monoclinic In4N3P (Pm), S-for-N substitution (site 2 of 3), site fraction 1/12 | DFT (r2SCAN) | lattice constant a: 6.126 Å | lattice constant b: 3.738 Å | lattice constant c: 6.456 Å | mean distance from the doped site to its 4 nearest neighbours: 2.552 Å | change in volume per atom: 3.863 %